## alpha-AlF₃ (011̄2) slab with one surplus AlF₃ formula unit on the surface, reaction Al(py)* + 3 F* → AlF3(py)(g) (py = pyridine) at the added Al atom (originally bonded to 5 F), 1.92 nm² cell
r2SCAN+rVV10 results
remark: not checked against measurements; a state may be metastable
desorption energy of the etch product: 2.92 eV